Simulation summary

bare Si(001) slab with the (2×1) reconstruction, band of the Si-H stretch of SiH bonded to three Si (one mode per cell) at the reacting site after the step Ge2H6(g) → Ge2H5* + H* (at neighbouring atoms of two dimers in one row (bare Si and bare Si)), slab model with a cell area of 2.4 nm² / rev-vdW-DF2 (remark: the product may have lower forms) / average bond length for the stretching mode 1.509 Å